Rb2O2 (space group Immm) | r²SCAN | volume: 22 Å³ per atom
La₃CoAg₂ (space group Cmmm, orthorhombic) | r²SCAN | volume: 27 Å³ per atom
Mg₂RuIn (space group Immm, orthorhombic) | r²SCAN | volume: 18 Å³ per atom
KLi₂AcAs₂ (space group P-3m1, trigonal) | r2SCAN+rVV10 | volume: 25 Å³ per atom